{"compound": "Ca₃SbBrCl₂", "space_group": "P4/mmm, no. 123", "method": "GGA-PBEsol", "mean atomic volume [Å³ per atom]": 29.8}
{"compound": "BaSr2Mn2O8", "space_group": "R3m", "method": "r²SCAN+rVV10", "CBM effective mass [m₀]": 1.94}
{"compound": "Cu₅Ag", "space_group": "R32, no. 155", "method": "r²SCAN", "ab-plane electron-phonon resistivity at 300 K [μΩ cm]": 2.885, "phonon-limited electrical resistivity ρ_c at 300 K [μΩ cm]": 3.140, "λ_ep": 0.194, "electron mean free path (EMFP) at 300 K [nm]": 27.82}
{"compound": "Ir₂RuVO₈", "space_group": "Immm, no. 71", "method": "GGA-PBEsol", "remark": "doubtful; without LO-TO splitting", "ω_max(Γ) [cm-1]": 730}
{"compound": "Sc₄PSe₃", "space_group": "Pm3̄m, no. 221", "method": "HSE03", "remark": "doubtful", "density of states within about 0.2 eV of the Fermi energy [states/eV per atom]": 0.490}
{"compound": "RhBiF₆", "space_group": "R3̄, no. 148", "method": "GGA-PBEsol", "static relative permittivity": 9.2}
{"compound": "Hg₂Mn₂MgTe₅", "space_group": "Imm2, no. 44", "method": "MACE-MPA-0 (machine-learned potential)", "remark": "not the ground state; without LO-TO splitting", "ω_max(Γ) [cm-1]": 240}
{"compound": "inverse Heusler CoTi₂Ge", "method": "WC", "E_f [eV/atom]": -0.31}
{"compound": "ordered Li₂S₀.₅Se₀.₅", "space_group": "R3̄m, no. 166", "method": "GGA-PBEsol", "lowest optical-branch frequency at the BZ center (negative for an imaginary mode) [cm-1]": 111.3, "direction-averaged optical dielectric constant": 4.207, "direction-averaged n(0)": 2.051, "optical anisotropy Δn (n_e − n_o)": -0.005}
{"compound": "RuNbAs", "space_group": "F4̄3m, no. 216", "method": "PET-OMat-S+D3(BJ) (machine-learned potential)", "lowest optical-branch frequency at the BZ center (negative for an imaginary mode) [cm-1]": 201.3}
{"compound": "SrGeAs₂O₈", "space_group": "C2/m, no. 12", "system": "keeping the SrGeP₂O₈ lattice", "method": "r²SCAN", "remark": "without LO-TO splitting", "ω_max(Γ) [cm-1]": 973}
{"compound": "alpha-FeBiO₃", "system": "(101̄0) biaxial strain, ε = +2%", "method": "PET-OMat-S (machine-learned potential)", "remark": "without LO-TO splitting", "ω_max(Γ) [cm-1]": 610, "measured": "unstrained FeBiO3 (R3c): highest zone-centre phonon = 598.84 cm⁻¹ (E mode, highest Raman-active mode)"}